Calculated properties

Within LDA, the (100) facet of Ti4CN (I-4m2) (6.2 Å thick film) is found to have an electronic density of states near the Fermi level (within about 0.2 eV) of 0.724 states/eV per atom. The (001) facet of rock salt LaSb (13.1 Å thick film) was studied in PBE (remark: doubtful), where its electronic density of states near the Fermi level (within about 0.2 eV) equals 0.102 states/eV per atom. Within PBE, the (110) facet of MoCrAl (I4mm) (4.3 Å thick film) (remark: doubtful) is found to have an electronic density of states near the Fermi level (within about 0.2 eV) of 1.080 states/eV per atom. The (10-10) surface of AlCu (R-3m) (4.8 Å film) was studied in PBE, where its electronic density of states near the Fermi level (within about 0.2 eV) equals 0.470 states/eV per atom. CaGa2Sb2 (R-3m) was studied in rSCAN, where its electronic density of states near the Fermi level (within about 0.2 eV) equals 0.047 states/eV per atom. FeTi2S4 (C2/m) was studied in RPBE, where its electronic density of states near the Fermi level (within about 0.2 eV) equals 0.518 states/eV per atom. Within LDA, the (100) facet of ordered TaAs0.5P0.5 (Imm2) (6.7 Å thick film) is found to have an electronic density of states near the Fermi level (within about 0.2 eV) of 0.491 states/eV per atom. The (11-20) surface of Sc4InGa (P-6m2) (5.0 Å film) was studied in PBE, where its electronic density of states near the Fermi level (within about 0.2 eV) equals 1.860 states/eV per atom.